DFT results

| Formula | System | Method | Remark | Atomic charge of Al from Bader analysis [e] | net Bader charge of all ligands [e] | Outward relaxation of the Al atom [Å] | Minimum Al-surface bond length [Å] | Residual coordination number of the Al atom to the surface |
|---|---|---|---|---|---|---|---|---|
| α-AlF3(01-12) at its sixfold site | top Al atom (originally bonded to 6 F) carrying 3 HCOO (the surface has 3 F fewer), 1.92 nm² cell | r²SCAN+rVV10 | a state may be metastable | 2.64 | -2.55 | -0.05 | 1.78 | 3 |